formula  space group  case  theory  remark  isotropic HFCC of ²⁹Si [MHz]  axial component b of the ²⁹Si hyperfine tensor (A∥ = a + 2b) [MHz]
4H-SiC  P63mc  Al on Si's site next to F on C's site, 4H polytype, charge +1, spin 1/2, on the hexagonal site of Si and the quasi-cubic site of C, about Cs symmetry, nucleus: Si with 4 C at 1.84 to 1.90 Å, 3.15 Å from the atom with the most spin  PBEsol on HSE06 geometries  this charge is never the stable one; the isotropic part lacks core polarization  -89.9  -1.60